Simulation summary

Compound, Space group, Case, Theory, Remark, Result
amorphous oxide of In and Zn in the atomic ratio 1:1, -, "Zn atom (with a share of the trapped electrons; neighbours O at 1.92, 2.00 and 2.16 Å; nearest metal In at 2.63 Å; 1.57 Å from the defect) at an O vacancy with one H 4.1 Å away (charge -1; as H on metal; the missing O was bonded to 2 In and 2 Zn; the metals nearest to the vacant site are Zn at 1.6 Å, In at 1.8 Å, In at 2.5 Å, In at 3.1 Å and Zn at 3.3 Å)", LAK ΔSCF on r2SCAN geometries, "not checked against measurements; a learned potential made the glass; metals trap two of the electrons, and in HSE06 such forms are almost never as stable as charge +1; without the cell's charged background, about 0.2 eV higher per unit of positive charge", core-level Zn 2p binding-energy shift (relative to its element's mean in the defect-free film) 0.14 eV
monoclinic zirconia, P2_1/c, "Ga–Ti complex (Ga_Zr–Ti_Zr), charge 0, spin 1/2, about C1 symmetry, nucleus: O with 1 Ti at 2.08 Å and 3 Zr at 2.19 to 2.38 Å, 2.47 Å from the atom with the most spin", DD-PBE0 on HSE06 geometries, "a lower, rearranged state exists; the sign means little, as η is near 1", quadrupole coupling eQVzz/h of ¹⁷O -1.82 MHz
Si(100)-(2×1):F with one F per dimer atom, -, "etch step (*Si)2(*SiF)SiF → the surface without it + SiF2(g) (SiF2 leaving, with its neighbour's F; biaxially strained by +2%), A_cell = 1.23 nm²", HSE06-D3(BJ)//r2SCAN+rVV10, "for the first to leave a perfect terrace; its k-points omit Γ, so the gap may be too wide", "calculated gap of the thin slab with its surface states (after the step, with any gaseous product gone) 1.02 eV; highest occupied level of the slab (after the step, with any gaseous product gone, relative to vacuum) -6.39 eV; lowest unoccupied level of the slab (after the step, with any gaseous product gone, relative to vacuum) -5.36 eV"
charge-neutral 180° DW in monolayer SnS-type GeS, -, "at +2% strain along the armchair axis with the other axis held, started between two rows, two walls per 10 cells", PBEsol, "not checked against measurements; the wall may be at a saddle, and functionals differ widely", wall energy (negative if stripes are preferred) 77.99 meV/Å; wall width (from the steepest gradient between rows) 4.4 Å; peak polar displacement between the walls as a share of the uniform layer's 0.99